Calculated properties

Task: estimate the r2SCAN+rVV10//rev-vdW-DF2 result for the reaction CHC* → CH* + C* on Al-terminated γ-TiAl(110) (remark: the same calculation in rev-vdW-DF2 missed its lab check; the slab's lower magnetic state isn't used).
Answer: activation energy (E_a) relative to the adsorbed reactant state 0.98 eV

Task: estimate the transition-state theory on HSE06-D3(BJ)//r2SCAN+rVV10 result for the reaction SiCl3CH3(g) → SiCl2CH3* + Cl* (dissociative adsorption) at two neighbouring atoms of a step's edge (bare Si and bare Si) on 4H-SiC(000-1) with single-bilayer steps and hydrogen passivation everywhere but the reaction site (slab model with a 2.62 nm² lateral cell) (remark: r2SCAN+rVV10 missed its lab check on barriers; a barrierless path may exist; a higher saddle may lie on the way; a spin crossing wasn't calculated; a structure isn't fully relaxed; its electronic state is in doubt).
Answer: log10 of the rate in s⁻¹ per unoccupied site for gas-phase reactant at 1 Torr crossing the barrier at 1100 °C 2.5, log10 of the rate in s⁻¹ per unoccupied site for gas-phase reactant at 1 Torr crossing the barrier at 1350 °C 2.5 and log10 of the rate in s⁻¹ per unoccupied site for gas-phase reactant at 1 Torr crossing the barrier at 1600 °C 2.5